DFT results

Mg2TiO3 in R3m by a learned potential, on a structure that the potential relaxed and DFT didn't => volume after relaxation with a machine-learning interatomic potential instead of DFT 9.32 A^3/atom, formation energy from a machine-learning potential on its own relaxed structure without DFT relaxation -2.879 eV per atom, energy relative to competing phases from a machine-learning potential, on a geometry optimized with the potential but not with DFT 124 meV/atom
monoclinic N10 Na2 Zr7 in C2/m, monoclinic by a learned potential, on a structure that the potential relaxed and DFT didn't => volume after relaxation with a machine-learning interatomic potential instead of DFT 13.79 A^3/atom, formation energy from a machine-learning potential on its own relaxed structure without DFT relaxation -1.512 eV per atom, energy relative to competing phases from a machine-learning potential, on a geometry optimized with the potential but not with DFT 58 meV/atom
Hf7Ni16Si16 in P4/mmm by a learned potential, on a structure that the potential relaxed and DFT didn't => volume after relaxation with a machine-learning interatomic potential instead of DFT 13.67 A^3/atom, formation energy from a machine-learning potential on its own relaxed structure without DFT relaxation -0.681 eV per atom, energy relative to competing phases from a machine-learning potential, on a geometry optimized with the potential but not with DFT 61 meV/atom
hexagonal Pt3 Sb1 in P6_3/mmc, hexagonal by a learned potential, on a structure that the potential relaxed and DFT didn't => volume after relaxation with a machine-learning interatomic potential instead of DFT 16.27 A^3/atom, formation energy from a machine-learning potential on its own relaxed structure without DFT relaxation -0.143 eV per atom, energy relative to competing phases from a machine-learning potential, on a geometry optimized with the potential but not with DFT 88 meV/atom